DFT results

According to ωB97X-D3(BJ), IrH(acac)(CH3) formation from Ir(acac) and CH4 via gas-phase oxidative addition (acac: acetylacetonate) has a net atomic charge of Ir in the product from Hirshfeld population analysis of 0.14 e.